First-principles data

InGaZnO4 (amorphous, quench rate = 270 K/ps), O atom (neighbours Zn at 1.92 Å (which has 3 O), Zn at 1.95 Å (4 O), Zn at 2.05 Å (5 O), In at 2.16 Å (6 O); 2.74 Å from the defect) at interstitial H (charge -1; as H on metal; nearest metals Zn at 1.7 Å, In at 1.8 Å, Ga at 2.5 Å, Zn at 3.3 Å and Zn at 3.3 Å) by HSE06 ΔSCF on r2SCAN geometries (remark: not checked against measurements; a learned potential made the glass; usually not the lowest form at this charge; without the cell's charged background, about 0.2 eV higher per unit of positive charge) -> ΔBE(O 1s) relative to the O mean in the defect-free film -0.25 eV
H-covered 4H-SiC(0001) with bilayer steps, reaction Cl(g) + H* → HCl(g) (abstraction by a radical) at a surface C atom at a step's edge, 2.62 nm² cell by r2SCAN+rVV10 (remark: other bonds change too) -> zero point energy correction to the activation barrier from the path's start -0.21 eV, ZPE correction to the transition state energy, referenced to the separated reactants -0.18 eV, ΔZPE_ads before reaction -0.03 eV, zero-point vibrational contribution to the energy of reaction, from isolated reactants to isolated products -0.12 eV
the reaction Ir(acac)* + O* → Ir* + CH3C(O)2CHC(CH3)O* on Ir(111), acac: acetylacetonate by RPBE//rev-vdW-DF2 (remark: this method puts whole depositions too far uphill) -> ΔrE for separately adsorbed species 0.78 eV
free pair of neutral cadmium and antimony atoms, lowest electronic state found, relative to the separate atoms by scalar-relativistic ωB97M-V (remark: not checked against measurements) -> interaction energy at a separation of 2.4 Å 0.570 eV, interaction energy at a separation of 2.6 Å 0.050 eV, interaction energy at a separation of 2.8 Å -0.150 eV
hydrogenated amorphous silicon carbonitride (SiCN:H) with 21% H (modelled as Si46N32C26H28), one CO molecule by transition-state theory on r2SCAN on r2SCAN+rVV10 geometries (remark: not checked against measurements; the glass is a bond-switching model; for the intact gas, which may also react with the glass; may be too low, as a cell with no path isn't counted; uncertain by an order of magnitude or more; a real film may be far more permeable; in some cells the gas reacts beyond the saddle) -> log10 permeability in mol/(m s Pa) at 25 °C (dilute-gas limit, median of 3 cells) -45.2, log10 permeability in mol/(m s Pa) at 200 °C (dilute-gas limit, median of 3 cells) -34.4, log10 permeability in mol/(m s Pa) at 400 °C (dilute-gas limit, median of 3 cells) -28.9
wurtzite AlN with Hf replacing Al at the 180° domain wall on (10-10), the zigzag inversion boundary IDB*, at +4% biaxial strain across the polar axis, charge +1, one defect per 94 Å² of wall by r2SCAN on r2SCAN+rVV10 geometries (remark: not checked against measurements; uncorrected for its images' field, which can attract the wall) -> domain-wall binding energy of the defect (positive = bound) 0.109 eV, absolute energy difference between the two domains 0.000 eV
pristine GaN(10-10), surface Ga atom (bonded to 3 N, and to Cl of the adsorbate; level with the adsorbate-free surface's top heavy atom) beside reacted SiH2Cl2 (split into ClH2Si (on Ga and N) and Cl (on Ga)), coverage 1.01 per nm² by HSE06 ΔSCF on r2SCAN+rVV10 geometries (remark: its lab check passed, but had no case like this; its calibration, in a metal, may not carry over; other products may be lower) -> Ga 2p3/2 core ionization energy (relative to the vacuum level of the surface with no adsorbate, calibrated using one experimental peak) 1122.46 eV
baddeleyite (ZrO2), Ru_i by DD-RSH-CAM -> d_min(Ru–O), q = -2 2.00 angstrom
Cl/Ge(100)-(2×1) with Cl-Ge-Ge-Cl dimers, etch step (*Ge)2(*GeCl)GeCl + H2O(g) → (*Ge)2(*GeCl)Ge(OH) + HCl(g) (H2O replacing Cl), 1.28 nm² cell by r2SCAN+rVV10 -> Δμ⊥ per cell (outward positive, post-step minus pre-step surface, any gas product gone) 0.10 e Å
amorphous SiO2 with one OH group to six Si, containing one interstitial Al atom, charge +3, Fermi level at mid-gap, mean over cells' lowest sites by DFT-r2SCAN (remark: not checked against measurements; the glass is a bond-switching model; the glass settled further in some cells) -> formation energy in the Al-rich limit (bulk Al reference) 3.16 eV, formation energy with μ_Al set to the energy of an isolated Al atom -0.43 eV
added Ru atom in a-HfAl2O5, charge +1, Fermi level at mid-gap, mean over cells' lowest sites by DFT-r2SCAN (remark: not checked against measurements; a learned potential made the glass; the glass settled further in some cells) -> formation energy in the Ru-rich limit (bulk Ru reference) 3.21 eV, formation energy with μ_Ru set to the energy of an isolated Ru atom -3.06 eV
hydroxylated (-111) face of monoclinic-phase HfO2 bearing 2.3 terminal and 2.3 bridging OH groups per square nanometer, O atom (bonded to N, and to Hf of the surface) of intact adsorbed N2O, coverage 0.76 per nm² by r2SCAN ΔSCF on r2SCAN+rVV10 geometries (remark: not checked against measurements; less sure, as electrons probably drifted into a level that the hole pulls down) -> O 1s binding energy minus that of O bonded to N in gaseous N2O -1.04 eV, O 1s final-state shift (screening part only) vs. N-bonded O in N2O(g) -1.71 eV
(101) face of alpha-cristobalite SiO2 carrying 4.9 hydroxyls per square nanometre as single silanols, Cl atom (in C3H7Cl3MoO; bonded to Mo; accepting an H bond from O; one of 3 alike) of the adsorbed product of the step O-MoCl4* + iPrOH → O-MoCl3(OiPr)* + HCl (earlier: MoCl5 binds at O-H and loses Cl as HCl), coverage 0.61 per nm² by r2SCAN+rVV10 (remark: the product may have lower forms) -> Cl-Mo bond distance 2.36 angstrom, length of the hydrogen bond accepted from oxygen, measured between H and the acceptor 2.12 angstrom, height h above the top non-H atom of the adsorbate-free slab 1.3 angstrom
Σ11 (441)/(-2-25)[1-10] asymmetric tilt grain boundary in bcc W by DFT-r2SCAN -> r_max of interstitial sites (site centre to nearest nucleus) 2.20 angstrom
free pair of neutral beryllium and copper atoms, lowest electronic state found, spin-unrestricted by scalar-relativistic r2SCAN -> net number of unpaired electrons at 1.4 Å 1, net number of unpaired electrons at 1.5 Å 1, net number of unpaired electrons at 1.6 Å 1, net number of unpaired electrons at 1.8 Å 1
NiAl (Pm-3m), pair of carbon atoms substituting for nickel in off-center positions, CsCl type structure, 108-site supercell by RPBE on rescaled r2SCAN geometries (remark: not checked against measurements; the lone C has another site of nearly the same energy; may include binding to the vacancy beside C; the two sharing one site, which wasn't tried, may be lower; only an order of magnitude, with no vibrational entropy) -> log₁₀ K_pair at 100 °C (dilute-limit equilibrium ratio of pair concentration to the product of isolated-solute concentrations, all per host atom) 19.0, log₁₀ K_pair at 400 °C (dilute-limit equilibrium ratio of pair concentration to the product of isolated-solute concentrations, all per host atom) 10.6